Calculated properties

V2WP3 [No. 26]
functional: DFT (r2SCAN)
computed band gap with spin-orbit coupling: 0.00 eV

ScMgGa [No. 194]
functional: DFT (r2SCAN)
quadrupole coupling size (Mg): 8.48 MHz
highest NQR line (Mg): 2.54 MHz
field gradient Vzz (Ga): 4.04 ×10²¹ V/m²
field gradient's asymmetry (Ga): 0.00
quadrupole coupling size (Ga): 16.7 MHz
highest NQR line (Ga): 8.35 MHz